Simulation summary

DFT-PBEsol run on BaCdPt in P4/nmm finished: min. optical phonon freq. at Γ (imag. as negative) = 57.61 cm⁻¹
DFT-r2SCAN run on Cu3PTe4 in I-42m finished: calculated E_gap = 0.0 eV
DFT-r2SCAN run on Mn5Co in Amm2 finished: atomic volume = 10 Å³ per atom
r2SCAN+rVV10 run on VNi in Pmma finished: E_form = -0.2 eV per atom
DFT (LDA) run on Co2AlCu in P4mm finished: magnetic moment = 0.6 Bohr magnetons per atom
DFT (LDA) run on tetragonal bismuth(III) oxybromide in P4/nmm finished: calculated E_gap = 2.1 eV; vs expt.: optical gap 2.72 eV (powder, Kubelka-Munk plot, indirect (exponent 1/2), UV-vis diffuse reflectance)
DFT-r2SCAN run on SrRu2Ga5 in Immm, same cell size and shape as SrCo2Ga5 finished: near-Fermi-level density of states (DOS, window half-width ≈ 0.2 eV) = 0.474 states/eV per atom
DFT-HSE06 run on Pb3Mg2S5 in I4/mmm (remark: doubtful: two programs disagree under PBEsol) finished: lattice parameter c = 28.13 angstrom
DFT-r2SCAN run on SrMgZnSi2 in P4/nmm finished: atomic volume = 21 Å³ per atom
vdW-DF run on Ti4IrCo in P4/mmm (remark: doubtful) finished: largest on-site spin moment = 0.311 Bohr magnetons
HISS run on Mg3RuPd2InGa2 in Amm2 finished: atomic volume = 17 Å³ per atom
DFT-r2SCAN run on TiPt5P in P4/mmm, (001) in-plane biaxial strain of +2% (remark: doubtful) finished: strain energy = 11.70 meV per atom
rSCAN run on CsAu in Pm-3m, at 8 GPa finished: m_h* (harmonic average over directions) = 0.065 mₑ
DFT-PBEsol run on Cu5Au5Sn2 in P2, at 2.5 GPa finished: near-Fermi-level density of states (DOS, window half-width ≈ 0.4 eV) = 0.288 states/eV per atom
DFT-HSE06 run on CsHgZnSe2 in Cmme finished: E_form = -0.7 eV per atom
DFT-r2SCAN run on InGa2AlSb4 in Ama2 finished: D_calc = 5.215 g/cm^3, average nearest-neighbour interatomic distance = 2.680 angstrom, lattice parameter a = 8.846 angstrom, lattice parameter b = 8.852 angstrom, lattice parameter c = 12.50 angstrom